At the DFT (r2SCAN) level, Y2Mn3Al9(100) surface (Cmcm) shows a surface energy per unit area of 1.41 J m⁻².